Calculated properties

protactinium dicarbide, (001) film, about 9 Å thick, with silicon in place of the outermost carbon / LDA / E_vac − E_F 5.2 eV
NiPtCoFe3(11-20) [P3m1, No. 156], 7.9 Å thick / LDA / E_vac − E_F 5.3 eV
MoReS4 [Pm], sheet, 3 layers / WC / E_vac − E_F 4.6 eV
hcp copper(10-10) [P6_3/mmc, No. 194], 13.1 Å thick / PBE / E_vac − E_F 4.7 eV; vs observed: Cu (fcc, Fm-3m): work function = 4.4 eV (polycrystal)
C49 titanium disilicide(001) [Cmcm, No. 63], 7.1 Å thick / revPBE / E_vac − E_F 4.2 eV; vs observed: TiSi2 (Fddd): work function = 3.95 eV
anti-CdI2-type dititanium monoxide(10-10) [P-3m1, No. 164], 15.5 Å thick / PBEsol / E_vac − E_F 3.7 eV
tantalum tetratelluride(110) [P4/mcc, No. 124], 9.4 Å thick / PBEsol / E_vac − E_F 4.1 eV
BiLi5(10-10) [R32, No. 155], 9.1 Å thick / PBEsol / E_vac − E_F 2.5 eV
yttrium monochloride [R-3m, No. 166], sheet, 3 monolayers / r2SCAN+rVV10 / E_vac − E_F 4.7 eV
NbTa2P3(10-10) [P-62m, No. 189], 14.8 Å thick / PBEsol / E_vac − E_F 4.3 eV
Bi4Sb2Te9, neutral bismuth antisite on the tellurium site (BiTe) (next to 3 Bi) in a sheet, 30 atoms/cell / LDA (remark: doubtful) / E_vac − E_F 5.4 eV
Pb2W(0001) [P6_222, No. 180], 5.1 Å thick / LDA / E_vac − E_F 4.0 eV
MoTiGe2Si2(110) [F222, No. 22], 4.2 Å thick / LDA / E_vac − E_F 4.9 eV
AlPd, (110) film, about 9 Å thick, with magnesium in place of the outermost aluminum / PBE / E_vac − E_F 3.7 eV
Nb2TaC3(001) [Immm, No. 71], 9.5 Å thick / PBEsol / E_vac − E_F 3.7 eV
Cu3AgCo(010) [Imm2, No. 44], 3.6 Å thick / PBEsol / E_vac − E_F 4.7 eV